{"formula": "W2S3Te", "sg": "Pm", "xc": "PET-MAD-S 1.6+D3(BJ) (machine-learned potential)", "mean atomic volume [Å^3/atom]": 19.9}
{"formula": "Cs2SnCl4Br2", "sg": "#12", "xc": "PBEsol", "mean atomic volume [Å^3/atom]": 32.6}